S3SeW2 (Pm, no. 6), 2D form, 3-layer
functional: LDA
remark: doubtful
ionization energy: 5.48 eV